DFT results

Formula; Symmetry; Case; Functional; Remark; Result
amorphous Al2O3 with 7.2 OH per nm²; -; "reaction Mo(cht)(CO)3 → Mo(cht)(CO)2* + CO (Mo(cht)(CO)3 = tricarbonyl(cycloheptatriene)molybdenum) at a full inhibitor layer of ethanol (bound by EtOH + OH* → C2H5O* + H2O; 5.4 per nm²), less one molecule per cell,, 1.11 nm² cell"; optB88-vdW//r²SCAN+rVV10; "not checked against measurements; a spectator ligand has slipped on or left its metal; one patch of a glass that a learned potential made; the separated products may be too high; the slab has a lower form"; overall energy change of reaction from isolated reactants to isolated products 1.44 eV
Al₃Zr₄; P6/mmm; r2SCAN structure; r2SCAN; -; "specific Sharvin conductance, (0001) plane 0.493 ×10¹⁵ S/m²; specific Sharvin conductance, (10-10) plane 0.339 ×10¹⁵ S/m²; specific Sharvin conductance, (11-20) plane 0.336 ×10¹⁵ S/m²; specific Sharvin conductance, (10-11) plane 0.477 ×10¹⁵ S/m²"
the reaction CH3CH2C* → CH3CHC* + H* on Ni/Si-terminated NiSi(111); -; -; harmonic transition-state theory on RPBE//rev-vdW-DF2; -; "lg(k_fwd/s⁻¹) at 200 °C 4.7; lg(k_fwd/s⁻¹) at 300 °C 6.1; lg(k_fwd/s⁻¹) at 400 °C 7.1; common logarithm of the rate constant of the back reaction in s⁻¹ per site, at 300 °C and unit coverages 4.3"
(2×1) Si(001) with H termination everywhere else; -; band of the antisymmetric Si-H stretch of SiH2 bonded to Cl and Ge (one mode per cell) at the reacting site after the step SiH2Cl2(g) → SiH2Cl* + Cl* (at the two atoms of one dimer (bare Si and bare Ge)), 2.4 nm² cell; rev-vdW-DF2; "not checked against measurements; the product may have lower forms"; infrared intensity per cell for polarization perpendicular to the surface 0.0 km/mol
amorphous In-Ga-Zn oxide (In:Ga:Zn = 2:1:1); -; In atom (bonded to 6 O at 2.08 to 2.37 Å), defect-free, quenched sample 5; r2SCAN; "such values missed their lab check, which had only other elements; a learned potential made the glass"; "quadrupole coupling constant C_Q of ¹¹⁵In 179 MHz; EFG tensor asymmetry 0.62"
a-InGaZnO₄ at a low density of 4.75 g/cm³; -; "H atom (of a hydroxyl; nearest O at 0.975 and 1.91 Å; its O has Ga at 1.83 Å (which has 4 O), Zn at 2.01 Å (4 O)) at interstitial H (charge -1; as a hydroxyl; nearest metals Ga at 2.3 Å, Zn at 2.4 Å, In at 2.6 Å, Zn at 2.9 Å and In at 3.0 Å)"; HSE06 on r²SCAN geometries; "such values missed their lab check, which had only other elements; a learned potential made the glass; metals trap two of the electrons, and in HSE06 such forms are almost never as stable as charge +1"; "NQCC C_Q for ²H 0.266 MHz; EFG tensor asymmetry 0.05"
Si–O bond cleavage in Si(OH)₃-OAs(OH)₂ (a cluster model of As-doped oxide) by aqueous H₃PO₄; -; 3 further explicit waters, etchant at 1 mol/L, associative path; ωB97M-V/C-PCM//B3LYP-D4; this method missed its lab check; "activation free energy at 25 °C (largest rise from the reactants or any earlier minimum) 64.0 kJ mol⁻¹; log10 k (Eyring, per bond, k in s⁻¹, 25 °C, 1 M etchant) 1.6"
3C-SiC; F-43m; Co on Si's site, charge +1, no free-carrier scattering, 1e20 defects/cm³; HSE06 (partly with r²SCAN force constants) + T-matrix and Boltzmann transport; "the same calculation in r2SCAN missed its lab check on dopants that give free carriers; the defect's scattering is probably a little low; may not be converged in the phonon mesh; from a small supercell, whose images affect the defect strongly"; κ_lat at 300 K with the defect modeled as a pure force-constant perturbation 418 W/m-K
interstitial F in amorphous Ga-Zn oxide (Ga:Zn = 5:1); -; at a site where it rests at charge -1 as a fluoride ion, with F bonded to Ga at 1.95 Å, Zn at 2.02 Å, Fermi level at the conduction band minimum, against ½F2; HSE06; "a learned potential made the glass; not checked against measurements; one site in one model"; energy of formation for charge state -1 -3.87 eV
amorphous Si₃N₄ surface with 4.3 NH₂ nm⁻² and 4.3 NH nm⁻²; -; "reaction [C4H7O2]* + Ru(tmm)(CO)3 → [C4H7O2]Ru(tmm)(CO)2* + CO (Ru(tmm)(CO)3 = tricarbonyl(trimethylenemethane)ruthenium) at a full inhibitor layer of butanoic acid (bound by nPrCOOH + NH2* → C4H7O2* + NH3; 4.3 per nm²), less one molecule per cell,, 1.16 nm² cell"; rev-vdW-DF2//r²SCAN+rVV10; "not checked against measurements; its edge-sharing tetrahedra may be unusually reactive; one patch of a glass that a learned potential made; the slab has a lower form"; "ΔEr for forming the adsorbed products from the non-interacting reactants 1.41 eV; overall energy change of reaction from isolated reactants to isolated products 1.41 eV"
amorphous In-Zn-O with In:Zn = 1:1; -; "O atom (of a hydroxyl; neighbours Zn at 2.04 Å (which has 4 O), Zn at 2.05 Å (4 O), In at 2.24 Å (6 O); H at 0.970 Å; 0.97 Å from the defect) at interstitial H (charge +1; as a hydroxyl; nearest metals Zn at 2.5 Å, Zn at 2.5 Å, In at 2.8 Å, In at 2.9 Å and In at 3.1 Å), 1 eV broadening, energy scale calibrated to ZnO's measured peak"; LAK with a full core hole on r²SCAN geometries; "such values missed their lab check; a learned potential made the glass"; "oxygen K-edge photoabsorption onset (defined by σ reaching 0.25 Mb) 533.48 eV; O K-edge absorption centroid position in the 528–548 eV window 539.33 eV; O K-edge NEXAFS peak position (1st of 3) 536.1 eV; O K-edge absorption peak energy (2nd of 3 peaks) 538.3 eV; E_peak (O K-edge absorption, peak 3 of 3) 545.2 eV"
gas-phase reaction Mo((CH3)3CN)2(N(CH3)2)2 → MoH((CH3)3CN)2(N(CH3)2) + CH3NCH2; -; -; ωB97M-V//PBE0-D3(BJ); not checked against measurements; reaction enthalpy at 298 K 141.7 kJ mol⁻¹
ZrO₂(-111) (monoclinic, clean surface); -; I atom (bonded to 2 Zr of the surface) of reacted SiH2I2 (split into H2ISi (on O and Zr) and I (on Zr)), coverage 0.75 per nm²; r²SCAN ΔSCF on r²SCAN+rVV10 geometries; "its lab check passed, but had no case like this; other products may be lower"; iodine 3d5/2 ionisation energy referred to the adsorbate-free surface's vacuum level after calibration against a single measured line 623.97 eV
AlZr₂; I4/mcm; r2SCAN structure; r²SCAN with spin–orbit coupling; -; average Fermi velocity 3.70 ×10⁵ m/s
Pbca-Hf₀.₇₅Zr₀.₂₅O₂ (antipolar orthorhombic polymorph); -; stress-free, one quasi-random Hf24Zr8O64 cell; HSE06 on r²SCAN+rVV10 geometries; not checked against measurements; "highest occupied level relative to that of the polar Pca2_1 phase, aligned at the anions -0.12 eV; conduction band edge relative to that of the polar Pca21 phase, with levels aligned at the anions -0.18 eV"
Si–Si bond scission by OH⁻ in water for the silicon model cluster Si(OH)₃–SiH₃; -; 6 further explicit waters, etchant at 1 mol/L, associative path; ωB97M-V/SMD//B3LYP-D4; this method missed its lab check; "ΔE‡_elec(gas) contribution to ΔG‡ (25 °C) 34.4 kJ mol⁻¹; ΔΔG‡_solv (continuum model, 25 °C) 13.5 kJ mol⁻¹; ZPE contribution to ΔG‡ at 25 °C 0.8 kJ mol⁻¹; thermal enthalpy part of the Gibbs energy barrier at 25 °C -4.3 kJ mol⁻¹; −TΔS contribution to ΔG‡ at 25 °C 10.8 kJ mol⁻¹"